Simulation summary

With PBEsol, we obtain for Sr2OsO6 (P-3) (remark: doubtful: two programs disagree under PBEsol) a calculated band gap of 1.06 eV.
With HSE06, we obtain for ordered Sn0.125Si0.875 (P3m1) (-1.6% uniaxial strain along [1-100]) a calculated band gap of 0.00 eV.
Calculations on As1 Au2 Cu1 S4 (I-42m) (on the lattice of CuAu2AsSe4) with rVV10 yield a calculated band gap of 0.00 eV.
Calculations on ordered Mg0.5Cd0.5As2 (F222) with GLLB-SC yield a calculated band gap of 1.67 eV.